First-principles data

According to DFT (PBE), tetragonal ZnSn₄S₅ [I4/mmm, #139] (remark: doubtful: the gap is so narrow that the bands may be inverted) has a mh* (harmonic average over directions) of 0.236 m_e.

According to DFT (PBE), cubic ordered GaAs₀.₇₅P₀.₂₅ [P4̄3m, #215] (on the lattice of In4As3P) (remark: doubtful) has a minimum optical phonon frequency ω_min at the Γ point (imaginary modes negative) of 81.70 cm^-1.

According to DFT (PBEsol), delafossite CuRhO₂ [R3̄m, #166] (+1.5% shear strain between [0001] and [1-100]) has a minimum optical phonon frequency ω_min at the Γ point (imaginary modes negative) of 135.5 cm^-1.

According to r2SCAN meta-GGA, monoclinic MgSc₆HfO₁₂ [C2, #5] has a calculated smallest direct gap of 4.495 eV.